DFT results

Q: What does DFT (r2SCAN) give for MgZnSi2O6 [R3] (remark: doubtful: it includes the strain energy of another functional's geometry)?
A: The ΔH_f is -2.62 eV per atom.

Q: What does DFT (PBE) give for Al2CoIr [P4/mmm] (cell parameters taken from IrRhAl2)?
A: The average nearest-neighbor distance is 2.584 Å and the mean distance d_avg of the 8 nearest atoms from the Co site is 2.561 Å.

Task: estimate the DFT (PBE) result for AlGa2P2Sb [P3m1].
Answer: mean atomic volume 23.9 Å^3/atom

Q: What does MACE-MPA-0+D3(BJ) (machine-learned potential) give for SnTi2CaO6 [P4/mmm] (cell parameters taken from PbTi2SnO6) (remark: without LO-TO splitting)?
A: The highest Γ-point phonon frequency is 754 cm⁻¹.

Q: What does PBE0@PBE give for Ge2SiN4 [R3m] (-0.75% biaxial strain parallel to (0001))?
A: The theoretical minimum direct energy gap is 3.782 eV.

Task: estimate the SevenNet-l3i5 (machine-learned potential) result for Pb2STe [P4/mmm].
Answer: mean atomic volume 31.5 Å^3/atom

Q: What does DFT (r2SCAN) give for HfVTe4 [P2/m]?
A: The density of states N(E) averaged over approximately E_F ± 0.2 eV is 0.344 states/eV per atom, the spin polarization near E_F is 44.87 % and the maximum local spin moment is 1.777 Bohr magnetons.

Task: estimate the DFT (PBE) result for CdPb2 [I4/mmm] (cell parameters taken from Pb2In).
Answer: average v_F 10.58 10⁵ m/s

Task: estimate the GW (G0W0 from PBE) result for LiOH (anhydrous lithium hydroxide) [Cmcm].
Answer: theoretical minimum direct energy gap 6.877 eV

Q: What does DFT (PBEsol) give for cubic Pt3Al?
A: The mean atomic volume is 14.5 Å^3/atom.

Q: What does DFT (PBEsol) give for MgZnSn2O6 [R3] (-2% biaxial strain in the (0001) plane)?
A: The a is 5.186 Å, the c-axis lattice parameter is 14.34 Å, the mass density is 6.312 g cm⁻³, the average nearest-neighbor distance is 2.019 Å, the d_min(Zn–first shell) is 2.014 Å and the maximum first-shell Zn–neighbour separation r_max is 2.014 Å.

Q: What does DFT (PBE) give for Cr3ZrB2 [P6/mmm]?
A: The ΔH_f is -0.26 eV per atom.

Task: estimate the WC result for SrNaIn2 [Fm-3m] (-2.4% uniaxial strain along [110], other dimensions held).
Answer: density of states N(E) averaged over approximately E_F ± 0.2 eV 0.511 states/eV per atom and average v_F 8.006 10⁵ m/s

Task: estimate the DFT (PBE) result for Ir2RuWO8 [Cmmm] (+1% (010) biaxial strain, out-of-plane dimension fixed).
Answer: density of states N(E) averaged over approximately E_F ± 0.4 eV 0.423 states/eV per atom and ⟨σ_∥⟩ (tension positive) 6.476 GPa

Q: What does AM05 give for GeSnN2 [R-3m] (at 7.5 GPa)?
A: The mean atomic volume is 12.2 Å^3/atom.

Task: estimate the PET-OMat-S (machine-learned potential) result for 27R-carborundum (-1% biaxial strain parallel to (0001)).
Answer: ΔE vs. the undeformed cell 3.875 meV per atom and ⟨σ_∥⟩ (tension positive) -6.052 GPa

Task: estimate the PBE+D3 result for NaLaSbI [P4/mmm] (remark: doubtful).
Answer: C44 12.63 GPa, Voigt-Reuss-Hill Poisson ratio ν_VRH 0.289, longitudinal sound speed in the polycrystalline material 3.577 km/s, v_t (polycrystal) 1.949 km/s and elastic-constant Debye temperature T_D 200.2 K

Task: estimate the DFT (PBEsol) result for Na2TaSbO6 [Fm-3m] (at 12 GPa).
Answer: mean atomic volume 11.5 Å^3/atom

Task: estimate the PBE+U result for orthorhombic lanthanum dititanate [Cmc21] (-2.25% biaxial strain parallel to (001)).
Answer: average electron effective mass 3.44 m_e

Q: What does DFT (LDA) give for In3TeSeS [Cm] (at 3 GPa) (remark: doubtful: the gap is so narrow that the bands may be inverted)?
A: The hole eff. mass (directional harmonic avg.) is 0.159 m_e.

Task: estimate the r²SCAN+rVV10 result for Pt2SSeTe2 [Pm] (+1% biaxial strain in the (001) plane).
Answer: mean atomic volume 22.2 Å^3/atom

Q: What does optB88-vdW give for In3Na5O4 [I4/mmm]?
A: The mean atomic volume is 17.4 Å^3/atom.

Q: What does DFT (LDA) give for NiPb2N2 [I4/mmm]?
A: The density of states N(E) averaged over approximately E_F ± 0.2 eV is 0.691 states/eV per atom.

Task: estimate the PET-OMat-S (machine-learned potential) result for CuIr [P-6m2].
Answer: lowest optical phonon frequency at Γ (imaginary shown as negative) 94.45 cm⁻¹